Task: estimate the r2SCAN result for Ge4Se3S (P-1).
Answer: Frohlich parameter (hole) 0.70 and Fröhlich coupling constant α_e 0.43